Within r2SCAN, Au2TiF6 (space group P-31m) (remark: without LO-TO splitting) is found to have a highest zone-center phonon of 599 cm⁻¹.
In6PAs5 (space group P3m1) was studied in HSE03, where its calculated smallest direct gap equals 0.396 eV.
rhombohedral HfSeH2 (space group No. 160) (-2.25% (0001) biaxial strain) was studied in MACE-MPA-0 (machine-learned potential), where its volume equals 11.4 Å³ per atom.
Within PBEsol, tetragonal ordered Ta0.5Nb0.5Mn (space group No. 123) (lattice fixed to that of HfNbMn2) is found to have a density of states within about 0.2 eV of the Fermi level of 0.315 states/eV per atom.
InAlS3 (space group R3c) was studied in PBEsol, where its elastic Debye temperature equals 384.6 K.
orthorhombic Ti2TaAl3 (space group No. 65) was studied in HSE06, where its volume equals 16.1 Å³ per atom.
Within PBEsol, trigonal Cd3MgS2Se2 (space group No. 156) (remark: doubtful) is found to have a mean electronic relative permittivity of 6.116, a mean lattice thermal conductivity at 300 K of 6.862 W/(m K), a lattice thermal conductivity across the c axis at 300 K of 7.527 W/(m K), a lattice thermal conductivity along the c axis at 300 K of 5.530 W/(m K), a mean lattice thermal conductivity at 300 K with a single isotope of each element of 7.080 W/(m K) and a long-wavelength refractive index (mean over directions) of 2.473.
Within PET-OMAD-S (machine-learned potential), orthorhombic Pb7HgTe8 (space group No. 47) is found to have a formation energy of -0.32 eV per atom.
Within r2SCAN, CsHI2 (space group I4/mcm) is found to have a volume of 42.9 Å³ per atom.
Within LDA, orthorhombic InAlPSb (space group No. 17) is found to have an electron effective mass of 0.08 electron masses.
Within LDA, trigonal Y3IrAg2 (space group No. 164) is found to have a volume of 20.9 Å³ per atom.
Within HSE06, hexagonal NiCo2SiGe (space group No. 187) is found to have a calculated band gap of 0.00 eV.